Calculated properties

Task: estimate the hybrid DFT (HSE06) result for FePtO4 (space group Imm2) (remark: doubtful).
Answer: calculated lowest direct band-gap energy E_dir 1.492 eV

Task: estimate the B1WC result for CdHg3Se2Te2 (space group Cmm2) (remark: doubtful: the k-mesh, or the interpolation on it, may be too coarse).
Answer: calculated lowest direct band-gap energy E_dir 0.418 eV

Q: What does DFT (PBEsol) give for Sr2SiCN4 (space group C2/m) (ε_biax = -0.8% in the (001) plane)?
A: The calculated lowest direct band-gap energy E_dir is 1.557 eV.

Q: What does hybrid DFT (HSE06) give for Ga6AsP5 (space group C222) (uniaxially strained by +1.6% along [010], zero transverse strain)?
A: The calculated lowest direct band-gap energy E_dir is 2.181 eV.

Q: What does rev-vdW-DF2 give for Zr3SSe5 (space group Cm)?
A: The calculated lowest direct band-gap energy E_dir is 0.375 eV.

Q: What does B1WC give for Ag2PdF3Br (space group Amm2) (lattice parameters set to K2PdF3Br values)?
A: The calculated lowest direct band-gap energy E_dir is 2.145 eV.

Task: estimate the WC result for Ba5P2OSe (space group P4/mmm).
Answer: calculated lowest direct band-gap energy E_dir 0.553 eV

Task: estimate the PBEsol+D3 result for rutile SnO2 (space group P42/mnm) (+0.75% shear strain between [110] and [001]).
Answer: calculated lowest direct band-gap energy E_dir 0.397 eV
When unstrained SnO2 (rutile, P42/mnm) is measured, the band gap is 3.5 eV.

Q: What does HSE12s give for CdO (space group Fm-3m)?
A: The calculated lowest direct band-gap energy E_dir is 2.497 eV.
When it is measured, the smallest direct gap is 2.3 eV (approximate).

Q: What does DFT (PBEsol) give for BaZrF6 (space group Fm-3m) (biaxially strained by -2.25% in the (110) plane, cell otherwise fixed)?
A: The calculated lowest direct band-gap energy E_dir is 7.183 eV.

Q: What does mTASK give for Hf2Zr2S7Se (space group P3m1) (uniaxial [0001] strain of +2%)?
A: The calculated lowest direct band-gap energy E_dir is 1.847 eV.

Task: estimate the r2SCAN+D3(BJ) result for Mo2W2S7Te (space group P3m1) (+0.8% uniaxial strain along [11-20]).
Answer: calculated lowest direct band-gap energy E_dir 1.046 eV